## dissociative ionization of gaseous GaCl(NH₃) by electron impact to give GaCl + NH₃⁺ + 2 e⁻
CCSD(T)//ωB97X-D3(BJ) results
remark: not checked against measurements
thermochemical threshold energy at 0 K: 10.50 eV

## gas-phase ion-pair formation e⁻ + MoPhF5 → MoPhF4⁺ (rearranged) + F⁻ + e⁻
r2SCAN-D4//ωB97X-D3(BJ) results
remark: not checked against measurements; a ground state's spin is unsure
thermochemical threshold energy at 0 K: 8.99 eV

## the gas-phase dissociative ionization e⁻ + B(CF3) → B⁺ + CF3 + 2 e⁻
PBE0-D3(BJ)//ωB97X-D3(BJ) results
remark: not checked against measurements
thermochemical threshold energy at 0 K: 11.83 eV

## dissociative electron ionisation of an isolated C₂H₅F molecule giving neutral CH₂FCH₂, H⁺ and 2 outgoing electrons, parent molecule: fluoroethane
CCSD(T)//ωB97X-D3(BJ) results
thermochemical threshold energy at 0 K: 17.96 eV

## dissociative electron ionisation of an isolated HfF₂Cl molecule giving neutral HfFCl, F⁺ and 2 outgoing electrons
r2SCAN-D4//ωB97X-D3(BJ) results
remark: not checked against measurements
thermochemical threshold energy at 0 K: 24.55 eV

## dissociative ionization of gaseous Y(NH₂)₃ by electron impact to give Y(NH₂)₂ + NH₂⁺ + 2 e⁻
B2GP-PLYP-D3(BJ)//ωB97X-D3(BJ) results
remark: not checked against measurements
thermochemical threshold energy at 0 K: 15.21 eV

## dissociative attachment of a free electron to AlCl₃ (gas phase, products AlCl₂⁻ and Cl)
PBE0-D3(BJ)//ωB97X-D3(BJ) results
remark: not checked against measurements
thermochemical threshold energy at 0 K: 2.58 eV

## dissociative electron ionisation of an isolated SnH₂F molecule giving neutral SnH₂, F⁺ and 2 outgoing electrons
r2SCAN-D4//ωB97X-D3(BJ) results
remark: not checked against measurements
thermochemical threshold energy at 0 K: 21.59 eV

## the gas-phase dissociative ionization e⁻ + Se(iPr)Cl → Se(iPr) + Cl⁺ + 2 e⁻
PBE0-D3(BJ)//ωB97X-D3(BJ) results
remark: not checked against measurements
thermochemical threshold energy at 0 K: 15.72 eV

## gas-phase dissociative electron attachment e⁻ + RuCpH → RuCp⁻ + H
CCSD(T)//ωB97X-D3(BJ) results
remark: not checked against measurements; some of this molecule's thresholds have a large triples correction; a ground state's spin is unsure
thermochemical threshold energy at 0 K: 2.75 eV

## the gas-phase dissociative ionization e⁻ + TiCl3(NH2) → TiCl2(NH2) + Cl⁺ + 2 e⁻
r2SCAN-D4//ωB97X-D3(BJ) results
remark: not checked against measurements
thermochemical threshold energy at 0 K: 17.30 eV

## free-electron attachment to gas-phase Zr(NH₂) producing the atomic zirconium anion and neutral NH₂
ωB97M-V//ωB97X-D3(BJ) results
remark: not checked against measurements; a ground state's spin is unsure; an atom's spin-orbit lowering may be too small
thermochemical threshold energy at 0 K: 3.67 eV

## dissociative electron ionisation of an isolated AlCl(NH₂) molecule giving neutral Al(NH₂), Cl⁺ and 2 outgoing electrons
CCSD(T)//ωB97X-D3(BJ) results
remark: not checked against measurements
thermochemical threshold energy at 0 K: 16.16 eV

## gas-phase dissociative ionization e⁻ + MoO(acac) → Mo(acac) + O⁺ + 2 e⁻, acac: acetylacetonato
B2GP-PLYP-D3(BJ)//ωB97X-D3(BJ) results
remark: not checked against measurements; a ground state's spin is unsure
thermochemical threshold energy at 0 K: 21.15 eV

## the gas-phase dissociative ionization e⁻ + VOF2 → VOF + F⁺ + 2 e⁻
r2SCAN-D4//ωB97X-D3(BJ) results
remark: not checked against measurements
thermochemical threshold energy at 0 K: 23.57 eV

## gas-phase ion-pair formation e⁻ + SMe → H2CS⁺ + H⁻ + e⁻, parent molecule: methanethiyl radical
r2SCAN-D4//ωB97X-D3(BJ) results
remark: not checked against measurements
thermochemical threshold energy at 0 K: 10.80 eV

## gas-phase dissociative electron attachment e⁻ + SiH(NHMe) → Si(NHMe) + H⁻
CCSD(T)//ωB97X-D3(BJ) results
remark: not checked against measurements
thermochemical threshold energy at 0 K: 2.50 eV

## H⁻ + SnCl₃⁺ ion-pair channel of gas-phase SnHCl₃ under electron impact
r2SCAN-D4//ωB97X-D3(BJ) results
remark: not checked against measurements
thermochemical threshold energy at 0 K: 10.88 eV

## the gas-phase dissociative electron attachment e⁻ + NbO2(OH) → NbO2 + OH⁻
r2SCAN-D4//ωB97X-D3(BJ) results
remark: not checked against measurements
thermochemical threshold energy at 0 K: 3.23 eV

## gas-phase EI fragmentation SiF₄ + e⁻ → [SiF₃]⁺ + F + 2e⁻
B2GP-PLYP-D3(BJ)//ωB97X-D3(BJ) results
remark: not checked against measurements
thermochemical threshold energy at 0 K: 16.06 eV

## the gas-phase dissociative electron attachment e⁻ + GeH2Br → GeHBr + H⁻
CCSD(T)//ωB97X-D3(BJ) results
remark: not checked against measurements
thermochemical threshold energy at 0 K: 1.20 eV

## gas-phase dissociative ionization e⁻ + SiF3(dmae) → SiF2(dmae) + F⁺ + 2 e⁻, dmae: 2-dimethylaminoethoxo
B2GP-PLYP-D3(BJ)//ωB97X-D3(BJ) results
remark: not checked against measurements
thermochemical threshold energy at 0 K: 24.17 eV

## gas-phase dissociative electron attachment e⁻ + PH2(NEt2) → PH2 + NEt2⁻
B2GP-PLYP-D3(BJ)//ωB97X-D3(BJ) results
remark: not checked against measurements
thermochemical threshold energy at 0 K: 2.04 eV

## formation of the Nb(NH₂)₃⁺/NH₂⁻ ion pair in electron collisions with free Nb(NH₂)₄ molecules
CCSD(T)//ωB97X-D3(BJ) results
remark: not checked against measurements
thermochemical threshold energy at 0 K: 9.00 eV